Calculated properties

## Cs₂N₂SeZn₃ (P6/mmm, #191)
PET-OMAD-S+D3(BJ) (machine-learned potential) results
volume: 27.1 Å³ per atom

## AgBiO2 (P4mm)
PBE+D4+U results
volume: 15.0 Å³ per atom